{"formula": "Ca3N2", "sg": "C2/m", "case": "(100) surface, 12.1 Å film", "xc": "LDA", "E_vac − E_CBM [eV]": 2.32}
{"formula": "MgRuIn2", "sg": "Cmcm", "xc": "rev-vdW-DF2", "DOS within ~0.2 eV of E_F [states/eV per atom]": 0.312}
{"formula": "AgIn₃P₂Se₂", "sg": "P4̄m2", "case": "Pb_In defect (next to 4 P), 1-in-12 replacement", "xc": "HSE06", "remark": "doubtful: it includes the strain energy of another functional's geometry", "substitution energy E_sub [eV]": 1.78}
{"formula": "Cs₂GeF₂Br₂Cl₂", "sg": "Fmmm", "xc": "PBEsol", "remark": "doubtful", "directionally averaged hole effective mass (harmonic mean) [m_0]": 1.231}
{"formula": "SnBiSe", "sg": "P3m1", "xc": "r2SCAN+rVV10", "a [Å]": 4.312, "unit-cell parameter c [Å]": 11.25}
{"formula": "Ti2W", "sg": "I4/mmm", "case": "neutral W vacancy, 27-atom cell, Ti-rich", "xc": "r2SCAN", "formation energy E_f [eV]": 2.21}
{"formula": "SnGe₅Si₂", "sg": "I4̄", "xc": "r2SCAN", "elastic stiffness constant C44 [GPa]": 65.23, "Poisson's ratio (Hill)": 0.205, "empirical Vickers hardness estimate [GPa]": 8.064, "longitudinal sound velocity v_l (polycrystalline) [km/s]": 5.482, "polycrystalline transverse sound velocity [km/s]": 3.340, "Debye temperature Θ_D from the average sound velocity [K]": 384.4}
{"formula": "hP12-WB₂", "sg": "P6₃/mmc", "case": "Te_B defect (site 2 of 3), 1-in-32 replacement", "xc": "SOGGA", "DOS within ~0.4 eV of E_F [states/eV per atom]": 0.303}
{"formula": "ZrTeSe₄", "sg": "P2/m", "xc": "rev-vdW-DF2", "remark": "doubtful", "electron effective mass [m_0]": 0.19}
{"formula": "Pd2Ge3", "sg": "Pnma", "xc": "optB88-vdW", "DOS within ~0.4 eV of E_F [states/eV per atom]": 0.256}
{"formula": "β-cristobalite SiO₂", "sg": "I4̄2d", "case": "Ir_Si defect, dopant: Ir, 12.5%", "experiment": "undoped SiO2 (phase not stated): band gap = 9.0 eV (300 K)", "xc": "HSE06", "calculated maximum gap around the Fermi energy [eV]": 2.426, "calculated energy gap between occupied and unoccupied states [eV]": 2.426, "total spin magnetic moment of the cell [μB]": 1, "highest spin moment of any atom [μB]": 0.499}
{"formula": "Hf₂TiNi₄Si₄", "sg": "Immm", "case": "V_Ni⁰ defect, 33-atom simulation cell", "xc": "PBEsol", "DOS within ~0.4 eV of E_F [states/eV per atom]": 0.444}
{"formula": "TiPdGe", "sg": "P6̄m2", "xc": "r2SCAN+rVV10", "remark": "doubtful: it includes the strain energy of another functional's geometry", "ΔE_f [eV per atom]": -0.67}
{"formula": "beta-SrCN₂", "case": "As_N defect, 1-in-16 replacement", "xc": "PBEsol", "substitution energy E_sub [eV]": 3.04}
{"formula": "Mn₂ZnC (112̄0) surface", "sg": "R3m", "case": "t_film = 5.6 Å", "xc": "PBEsol", "DOS within ~0.2 eV of E_F [states/eV per atom]": 0.480, "spin polarization near E_F [%]": 6.23, "highest spin moment of any atom [μB]": 2.439}
{"formula": "Zr₄PtAg", "sg": "P4/mmm", "case": "Cu_Pt defect, 1-in-4 replacement", "xc": "HSE06", "substitution energy E_sub [eV]": 2.04}
{"formula": "Sc₃Pt₂Zn₉", "sg": "C2/m", "case": "V_Pt⁰ defect, 28-atom simulation cell", "xc": "BEEF-vdW", "DOS within ~0.4 eV of E_F [states/eV per atom]": 0.564}
{"formula": "Ti₄Rh₃", "sg": "R3̄", "case": "V_Ti⁰ defect (next to 8 Ti), in the rhodium-rich limit, using a cell of 28 atoms", "xc": "PET-MAD-S 1.6 (machine-learned potential)", "formation energy E_f [eV]": -0.30}
{"formula": "Ti₃Cu₄Al₂ (112̄0) surface", "sg": "P3̄m1", "case": "t_film = 8.5 Å", "xc": "PBEsol", "DOS within ~0.2 eV of E_F [states/eV per atom]": 0.729, "spin polarization near E_F [%]": -4.52, "highest spin moment of any atom [μB]": 0.626}
{"formula": "LaZnSi", "sg": "P-6m2", "case": "Ag substituting for Zn, 1 in 8", "xc": "OFR2", "remark": "doubtful: it includes the strain energy of another functional's geometry", "substitution energy E_sub [eV]": 0.44}
{"formula": "V₄Mo", "case": "slab cut parallel to the (0001) plane, around 9 Å thick, {111} surface in the parent cubic setting, substitutional Nb on the outermost V sites", "xc": "PBEsol", "DOS within ~0.2 eV of E_F [states/eV per atom]": 1.534}
{"formula": "Pd₃AgSe₆", "sg": "R3", "xc": "r2SCAN-L", "remark": "doubtful", "DOS within ~0.4 eV of E_F [states/eV per atom]": 0.477}
{"formula": "rock-salt CaO", "sg": "Fm3̄m", "case": "Pd_Ca defect, 1-in-16 replacement", "xc": "TASK", "total spin magnetic moment of the cell [μB]": 2, "highest spin moment of any atom [μB]": 1.283}
{"formula": "MnIr₁₁Sn₁₂", "sg": "P3̄1m", "xc": "PBEsol", "DOS within ~0.4 eV of E_F [states/eV per atom]": 0.501, "spin polarization near E_F [%]": -12.15, "highest spin moment of any atom [μB]": 3.273}
{"formula": "CaBi", "case": "slab cut parallel to the (101̄0) plane, film thickness ~13 Å", "xc": "PBEsol", "remark": "doubtful", "DOS within ~0.2 eV of E_F [states/eV per atom]": 0.338}
{"formula": "SrCuP", "sg": "P6̄m2", "xc": "PBEsol", "cell volume per atom [Å^3/atom]": 20.1}
{"formula": "Ti2Pt3Cu3", "sg": "R32", "case": "(10-10) surface, 10.1 Å film", "xc": "r2SCAN", "surface energy per unit area [J/m²]": 2.02}
{"formula": "Pt3Pd4Au", "sg": "C2/m", "case": "neutral Pt vacancy (next to 8 Pd and 4 Pt), 32-atom cell", "xc": "r2SCAN+SOC", "DOS within ~0.4 eV of E_F [states/eV per atom]": 1.309}
{"formula": "Ag₄Cd₂Sn₂Te₇Se", "sg": "P1", "case": "near configuration", "xc": "PBEsol", "pair binding energy (negative = bound) [eV]": -0.006}
{"formula": "Hf₂ZrCN₂", "sg": "C2/m", "xc": "HSE12s", "DOS within ~0.4 eV of E_F [states/eV per atom]": 0.213}
{"formula": "PtPS (110) surface", "sg": "P2₁3", "case": "t_film = 8.2 Å", "xc": "r2SCAN", "DOS within ~0.2 eV of E_F [states/eV per atom]": 0.241}
{"formula": "AgP₂F₁₂", "sg": "P1̄", "case": "2D form, 1 ML", "xc": "vdW-DF3-opt2", "remark": "doubtful: the average over energy may be far from the value at the Fermi level itself, and can even change the other way", "DOS within ~0.2 eV of E_F [states/eV per atom]": 0.368}